{"compound": "amorphous In-Ga-Zn-O (In:Ga:Zn = 2:1:1)", "system": "O atom (bonded to 1 Ga and 2 Zn; 3.57 Å from the defect) at interstitial H (charge -1; as a hydroxyl; nearest metals Zn at 2.4 Å, Zn at 2.4 Å, Ga at 2.8 Å, In at 2.9 Å and Ga at 3.0 Å)", "method": "HSE06 on r²SCAN geometries", "remark": "such values missed their lab check; a learned potential made the glass; it may ionize in a larger cell; metals trap two of the electrons, and in HSE06 such forms are almost never as stable as charge +1", "C_Q (e²qQ/h) of ¹⁷O [MHz]": 4.08}
{"compound": "the aqueous conversion of [Sn(C3H3O4)(H2O)3]⁺ (seesaw, singlet, ligand bound by 1 carboxyl O, protonated at carboxyl O) to [Sn(C3H3O4)(H2O)4]⁺ (square pyramidal, singlet, ligand bound by 1 carboxyl O, protonated at carboxyl O)", "system": "balanced by liquid water; ligand, in any protonation state: malonate", "method": "ωB97M-V/SMD//B3LYP-D4 with 12 explicit outer waters and a learned potential's vibrations", "remark": "not checked against measurements; unsure by about 10 kJ/mol", "change in standard Gibbs free energy at 25 °C [kJ/mol]": 19.0}
{"compound": "clean InN(11-20) surface", "system": "reaction GaCl3(g) → GaCl2* + Cl* (dissociative adsorption; GaCl2 goes to the In atom and Cl to the N atom) at two bonded surface atoms (bare In and bare N), 1.40 nm² surface cell", "method": "r²SCAN+rVV10", "remark": "not checked against measurements", "reactant adsorption energy (negative if bound) [eV]": -3.64}
{"compound": "silver at the coherent interface between Ir(111) and Ru(0001)", "system": "substituted for Ir at a distance of 3.3 Å from the interface, solute areal density 1/(0.77 nm²), lattice-matched with 1:1 surface cells at a relative rotation of 0°, Ru lattice strained 0.5% and 0.5%", "method": "DFT (r2SCAN)", "remark": "not checked against measurements; an idealized interface, with no sites tried inside the Ru", "energy change on moving the solute from a substitutional site in bulk Ir to the segregation site [eV]": -0.11}
{"compound": "bare monoclinic HfO2(-111)", "system": "one impact of a neutral 50 eV Ar atom, incident at 75° from the normal, on a line that passes 0.52 Å from O at the top and 1.84 Å from Hf 0.9 Å below the top, slab at 0 K, depths below the host's highest atom, negative above it", "method": "r²SCAN molecular dynamics", "remark": "one trajectory, not a mean", "kinetic energy of the projectile at t = 112.5 fs [eV]": 21.66}
{"compound": "amorphous Al2O3 with a surface OH density of 7.2 nm⁻²", "system": "surface O atom (bonded to H and Al, and to Zr of the adsorbate; 0.2 Å above the adsorbate-free surface's top heavy atom) beside reacted Zr(NMe2)4 (turned into C8H25N4Zr (with H from the slab, on O)), 0.45 nm⁻² coverage", "method": "r²SCAN ΔSCF on r²SCAN+rVV10 geometries", "remark": "its lab check passed, but had no case like this; one small patch, and a learned potential made the glass; the surface is metastable, as it has a lower form; other products may be lower", "O 1s BE (vs. E_vac of the adsorbate-free surface, one-point calibration to experiment) [eV]": 537.09, "oxygen 1s core-electron binding energy shift (ΔCEBE) from the same level in the substrate [eV]": 1.06, "O 1s XPS shift due to initial-state effects, measured from the substrate's own peak [eV]": 0.44, "final-state contribution to the O 1s core-level shift relative to the substrate peak [eV]": 0.62}
{"compound": "low-cristobalite SiO2(101) (single-silanol coverage: 4.9 nm⁻²)", "system": "band of the O-C stretch of CH3 bonded to O (the lower in wavenumber of 2 such; one mode per cell) at the reacting site after the step Hf-O-H* + Ti(OMe)4 → Hf-O-Ti(OMe)3* + MeOH (earlier: HfCl4 binds at O-H and loses Cl as HCl, then H2O replaces the grafted group's Cl with OH, releasing HCl (three times)), cell area 1.6 nm²", "method": "r²SCAN+rVV10", "remark": "such values missed their lab check in r2SCAN+rVV10; the product may have lower forms", "harmonic frequency [cm^-1]": 1086}
{"compound": "3C-SiC", "space_group": "F-43m, #216", "system": "H_i-C_Si pair, 3C polytype, charge 0, C3v symmetry, local vibrational mode: the 3rd highest of 5, mostly of atoms other than the defect's H and C, degenerate, in a phonon gap", "method": "RPBE at r²SCAN's lattice", "remark": "its lab check passed, but had no case like this", "harmonic vibrational frequency [cm^-1]": 715}
{"compound": "BN", "space_group": "F-43m, #216", "system": "(100)-oriented surface, 18.0 Å slab cleaved between layers 0.90 Å apart to expose B and N on opposite faces, positions optimized in the 1×1 cell, uppermost boron atom of the boron face", "method": "DFT (r2SCAN)", "remark": "may depend on the slab's thickness", "atomic displacement along the outward surface normal from the bulk-truncated position [Å]": -0.05, "lateral atomic relaxation from the bulk-truncated position [Å]": 0.00, "partial charge from Bader analysis [e]": 1.26, "minimum B-N distance [Å]": 1.531, "on-site magnetic moment m [μB]": 0.22}
{"compound": "originally adsorbate-free Si(111) in the (2×2) adatom/rest-atom reconstruction, with 1.3 F nm⁻² added by adsorption", "system": "1.53 nm² surface cell", "method": "r²SCAN+rVV10", "mean QTAIM (Bader) atomic charge of added F bonded to 1 Si [e]": -0.88, "mean length of the F-Si bonds formed by added F with Si coordination number 1 [Å]": 1.607}
{"compound": "porous organosilicate glass (SiCOH) with a CH3:Si ratio of 2:3 (Si27C18O45H54 model)", "system": "reaction Si-O + H2S → Si-SH + H-O of one molecule with one Si-O bond, bare-glass geometry at one representative 1.62 Å bond, attacked Si (3 O, 1 C), leaving O (2 Si, 141° to the bond)", "method": "r²SCAN+rVV10", "remark": "the glass is a bond-switching model", "net atomic charge on the attacked Si (Bader) [e]": 3.15, "leaving O Bader charge [e]": -1.64}
{"compound": "the reaction Ru(acac)2(CO)2* → Ru(acac)2(CO)* + CO* on Ru(0001) precovered with 3.8 NH per nm²", "system": "1.59 nm² cell, acac: acetylacetonate", "method": "harmonic transition-state theory on RPBE//rev-vdW-DF2", "remark": "any barrier to entering the layer is left out; may be too fast, as any rise to the separated fragments isn't counted", "log10 of the reactive sticking probability at 300 °C, assuming no blocking by the layer": -20.2}
{"compound": "rock salt ZnO with Y on 4.17% of the cation sites and compensating vacancies on 2.08% of the cation sites", "system": "stress-free, one quasi-random Zn45Y2O48 cell", "method": "HSE06 on r²SCAN+rVV10 geometries", "remark": "the same calculation in r2SCAN+rVV10 missed its lab check", "total energy relative to the wurtzite structure [meV per formula unit]": 215.7}
{"compound": "β-Si3N4(0001) with a mixed termination of 6.0 OH nm⁻² and 6.0 NH nm⁻²", "system": "etch step (*N)Si(OH)3 + H2O(g) → *NH + Si(OH)4(g) (H2O breaking the last Si-N back bond, with a neighbouring group of the surface as the proton's relay; once the site has reacted with 2 H2O), 1.50 nm² surface cell", "method": "RPBE//r²SCAN+rVV10", "remark": "not checked against measurements; the reference surface relaxed to a lower form; the surface is metastable, as it has a lower form", "E_ads of the reactant (negative if bound) [eV]": -0.19, "reaction energy ΔEr (free reactants → free products) [eV]": -0.47, "overall reaction energy at the best site identified (reactants and products both separated) [eV]": -0.74, "adsorbed product complex energy with respect to the isolated reactants [eV]": -0.74}
{"compound": "Ga2O3 glass", "system": "reaction Ga-O + NH3 → Ga-NH2 + H-O of one molecule with one Ga-O bond, scission of a representative 1.88 Å bond, with 4 O around the attacked gallium and 3 Ga around the leaving oxygen, whose other bonds lie 123° and 136° from it", "method": "PBE0-D3(BJ) on r²SCAN+rVV10 geometries", "remark": "barely checked against measurements; a learned potential made the glass; other bonds change too; probably about 0.2 eV too low, to judge by coupled cluster on molecules; the search is unsure in glasses with a metal; includes the molecule's move from another atom, where it may react more easily; the attacked bond doesn't fully break", "ΔE‡ relative to the molecule's lowest minimum beside the bond [eV]": 1.63}
{"compound": "defective α-AlF3(01-12) surface with one AlF3 added as an ad-unit", "system": "reaction Al(tfac)* + F* + Htfac(g) → Al(tfac)2* + HF(g) (tfac = trifluoroacetylacetonate) at the added Al atom (originally bonded to 5 F), 1.92 nm² surface cell", "method": "rev-vdW-DF2//r²SCAN+rVV10", "remark": "not checked against measurements; a state may be metastable", "energy of reaction for ligand uptake [eV]": -0.72}
{"compound": "wurtzite AlN", "system": "Vac_Al-Sc_Al pair, charge -2, spin 1/2, about C1 symmetry, nucleus: N with 3 Al at 1.87 to 1.89 Å, with the most spin", "method": "hybrid DFT (HSE06)", "smallest-magnitude principal value of the ¹⁴N hyperfine tensor [MHz]": -7.65, "intermediate-magnitude principal value of the ¹⁴N hyperfine tensor [MHz]": -7.78, "¹⁴N hyperfine A-tensor eigenvalue with the largest absolute value [MHz]": 105, "core contribution to A_iso(¹⁴N) [MHz]": -37.2}
{"compound": "amorphous In-Ga oxide (In:Ga = 1:1)", "system": "H atom (neighbours Ga at 1.66 Å (which has 4 O), In at 2.28 Å (5 O); nearest O at 2.55 and 2.75 Å) at an O vacancy holding one H (charge +1; as H on metal; the missing O was bonded to 2 In and 1 Ga; nearest metals Ga at 1.7 Å, In at 2.2 Å, In at 2.3 Å, In at 3.6 Å and In at 3.7 Å)", "method": "HSE06 on r²SCAN geometries", "remark": "such values missed their lab check, which had only other elements; a learned potential made the glass", "²H quadrupolar coupling constant (C_Q) [MHz]": 0.055, "EFG asymmetry parameter η": 0.16}
{"compound": "monoclinic ZrO2", "system": "Ga_Zr-C_O pair, charge 0, spin 1/2, on the O site with 3 Zr at a mean 2.09 Å, about C1 symmetry, nucleus: Ga with 3 O at 1.86 to 1.99 Å and 1 C at 1.92 Å, part of the defect, 1.92 Å from the atom with the most spin", "method": "hybrid DFT (HSE06)", "remark": "this charge is never the stable one", "CQ(⁶⁹Ga) [MHz]": -56.1, "EFG asymmetry parameter η": 0.41, "Voronoi atomic spin population ρ [electrons]": 0.006, "site-projected net spin of s character (PAW sphere) [electrons]": -0.008, "integrated p spin density inside the atomic PAW sphere [electrons]": -0.001, "atomic d spin population ρd (PAW sphere) [electrons]": 0.008}
{"compound": "orthorhombic Hf0.5Zr0.5O2(100)/amorphous SiO2 stack", "system": "O atom (bonded to 2 Si at 1.65 to 1.68 Å and 1 La at 2.48 Å; bonded to the added La; 0.6 Å into the amorphous SiO2 from the interface) at an O vacancy with 2 La in place of Hf and Zr beside it (charge 0; 0.8 Å into the orthorhombic Hf0.5Zr0.5O2 from the interface) in a stack", "method": "r²SCAN ΔSCF on HSE06 geometries", "remark": "atoms' shifts narrowly missed their lab check; one small model of the interface; the alloy is an ordered stand-in; includes a wider rearrangement of the stack; atoms move off their sites; includes this model's interface dipole", "O 1s CLS referenced to the mean line inside the orthorhombic Hf0.5Zr0.5O2 without the defect [eV]": 2.52}
{"compound": "InAlP2:Cd (P-4m2, 12.5% of In sites, [Cd] = 1.4×10²¹ cm⁻³)", "system": "ordered alloy, periodically repeated neutral dopants, lattice constants fixed at the undoped r2SCAN values, no SOC", "method": "LAK on r²SCAN geometries", "remark": "not checked against measurements", "shift caused by doping in the lowest of the levels split from the top of the valence band [eV]": -0.442, "SW of the lowest VBM sublevel [%]": 9, "change in energy with doping of the next-to-lowest level arising from valence band edge splitting [eV]": 0.166, "spectral weight w of the second-lowest-lying state split from the VB edge [%]": 90}
{"compound": "F on O's site in amorphous Ga-Zn oxide (Ga:Zn = 5:1)", "system": "at an O site originally bonded to Ga at 1.81 Å, Ga at 1.92 Å, Zn at 2.02 Å, Fermi level at the conduction band minimum, against ½F2 and ½O2", "method": "HSE06 (relaxed in HSE06)", "remark": "a learned potential made the glass; not checked against measurements; one site in one model", "formation energy of the defect in the +1 charge state [eV]": -0.30}
{"compound": "amorphous Ga-Zn mixed oxide with a molar Ga-to-Zn ratio of 1:1", "system": "O atom (bonded to 1 Ga and 3 Zn at 1.87 to 2.21 Å), pristine structure from quench run 5", "method": "LAK on r²SCAN geometries", "remark": "such values missed their lab check; a learned potential made the glass", "C_Q (e²qQ/h) of ¹⁷O [MHz]": -3.07}
{"compound": "second transition state in the aqueous cleavage of the Hf-N bond of Hf(NH2)3-NHHf(NH2)3 (a cluster model of a nitrogen-rich nitride of Hf) by H2O2 (keeping its O-O bond)", "system": "3 further explicit waters, etchant at 1 mol/L, a path on which the metal first binds the new group; at this point: H transfer", "method": "B3LYP-D4/C-PCM", "Hf-N bond distance (bond to the leaving group) [Å]": 2.353, "abs(ν_imag) [cm^-1]": 654}
{"compound": "YAG (Al5Y3O12)", "system": "point defect Gd_Al, Wyckoff 16a site, 6-fold coordinated by O, mean neighbour distance 1.92 Å", "method": "DFT (r2SCAN)", "Bader charge of the Gd atom in charge state 0 [e]": 2.16}
{"compound": "a parallel bilayer of Sb2Te3 in AbCaB AbCaB stacking", "system": "sites lettered from the bottom, anions in capitals", "method": "rev-vdW-DF2 with spin-orbit coupling", "remark": "not checked against measurements", "VBM energy at 0.09 of the Γ→M path referenced to the vacuum level above [eV]": -4.905, "proportion of the valence-band-edge state localised in layer 1 from the bottom [%]": 50, "proportion of the valence-band-edge state localised in layer 2 from the bottom [%]": 50, "conduction band edge at Γ with respect to the vacuum level above the slab [eV]": -4.697, "wavefunction weight on layer 1 from the bottom at the conduction band edge Ec [%]": 50, "wavefunction weight on layer 2 from the bottom at the conduction band edge Ec [%]": 50}
{"compound": "amorphous In-Zn oxide (In:Zn = 2:1)", "system": "O atom (bonded to 1 In and 2 Zn; 3.79 Å from the defect) at interstitial H (charge -1; as a hydroxyl; nearest metals Zn at 2.5 Å, Zn at 2.6 Å, In at 2.7 Å, In at 2.8 Å and In at 2.9 Å)", "method": "LAK on r²SCAN geometries", "remark": "such values missed their lab check; a learned potential made the glass; metals trap two of the electrons, and in HSE06 such forms are almost never as stable as charge +1; includes a lasting rearrangement of the glass", "C_Q (e²qQ/h) of ¹⁷O [MHz]": -2.22}
{"compound": "one C atom on isolated graphene with one C6 ring removed and the dangling bonds of its 6 rim carbons each saturated by one H", "method": "RPBE-D3(0) on r²SCAN+rVV10 geometries", "remark": "barely checked against measurements; a lower site may be missing; a lower state that displaces an atom of the sheet isn't counted", "adsorption energy E_ads at the most favourable site (referenced to the free atom, positive means bound) [eV]": 3.93, "relative stability vs an adatom on the pristine sheet at the deepest site (negative = more stable) [eV]": -2.80}
{"compound": "cation-codoped polar orthorhombic HfO2 containing Sc (9.38% of cation sites) and V (9.38% of cation sites)", "system": "unstressed, disorder represented by a single Hf26Sc3V3O64 quasirandom cell", "method": "DFT (LDA)", "remark": "not checked against measurements", "ε∞ (mean)": 5.65}
{"compound": "amorphous In-Ga-Zn-O (In:Ga:Zn = 1:4:1)", "system": "O atom (bonded to 3 Ga; 2.96 Å from the defect) at an O vacancy (charge 0; the missing O was bonded to 3 Ga; nearest metals Ga at 1.4 Å, Ga at 1.7 Å, Ga at 2.4 Å, Ga at 3.5 Å and In at 3.6 Å)", "method": "DFT (r2SCAN)", "remark": "not checked against measurements; a learned potential made the glass; with the core hole its sign may differ", "initial-state oxygen 1s core-electron binding energy minus its mean value in the film without defects [eV]": -0.01, "defect-induced initial-state shift in the O 1s binding energy of the same atom [eV]": -0.20}
{"compound": "a-SiOC (9 at.% C, H-free, Si42C10O64 supercell)", "system": "reaction Si-C + H2S → Si-SH + H-C of one molecule with one Si-C bond, at one 2.05 Å bond picked for a low transition state, with the attacked Si bonded to 2 O and 2 C, and the leaving C to 4 Si at angles of 100°, 101° and 113° to the bond, with the molecule beside it, before it reacts", "method": "r²SCAN+rVV10", "remark": "the glass is a bond-switching model", "interatomic distance from the attacked Si center to the leaving-group C [Å]": 2.05, "Si(attacked)–S(molecule) distance [Å]": 4.38, "separation of the migrating hydrogen from the molecule-derived sulfur [Å]": 1.34, "C(leaving)–H(transferred) distance [Å]": 5.59}
{"compound": "rhombohedral YOF", "space_group": "R-3m", "system": "Ca on Y's site", "method": "DD-RSH-CAM", "remark": "the carriers may be the host's own; a charge may not be stable; a further charge may be stable; this method missed its lab check", "q_max (stable charge states) [e]": 2}